Computed values

Within ωB97M-V//ωB97X-D3(BJ), gaseous CCl2BrI (name: bromodichloroiodomethane) is found to have a root-mean-square radius of the excess electron's orbital at the optimized anion geometry of 2.2 angstrom.
Within ωB97M-V//ωB97X-D3(BJ), gaseous GaMe2(NH2) (name: amidodimethylgallium) (remark: the ion is at best metastable) is found to have a root-mean-square radius of the excess electron's orbital at the optimized anion geometry of 2.6 angstrom.
Within ωB97M-V//ωB97X-D3(BJ), gaseous HfF4(PMe3) (name: tetrafluoro(trimethylphosphine)hafnium) (remark: the ion is at best metastable) is found to have a root-mean-square radius of the excess electron's orbital at the optimized anion geometry of 2.3 angstrom.
gaseous IrH(CO)2 (name: dicarbonylhydridoiridium) was studied in ωB97M-V//ωB97X-D3(BJ), where its root-mean-square radius of the excess electron's orbital at the optimized anion geometry equals 1.9 angstrom.
gaseous WCp(NO) (name: (cyclopentadienyl)(nitrosyl)tungsten) was studied in ωB97M-V//ωB97X-D3(BJ), where its root-mean-square radius of the excess electron's orbital at the optimized anion geometry equals 2.1 angstrom.
Within ωB97M-V//ωB97X-D3(BJ), gaseous SiMe(OH)2 (name: dihydroxo(methyl)silicon) is found to have a root-mean-square radius of the excess electron's orbital at the optimized anion geometry of 1.9 angstrom.
Within ωB97M-V//ωB97X-D3(BJ), gaseous GaMe(iBu) (name: isobutyl(methyl)gallium) is found to have a root-mean-square radius of the excess electron's orbital at the optimized anion geometry of 2.2 angstrom.
Within ωB97M-V//ωB97X-D3(BJ), gaseous AlMe2Cl (name: chlorodimethylaluminium (DMAC)) is found to have a root-mean-square radius of the excess electron's orbital at the optimized anion geometry of 2.3 angstrom.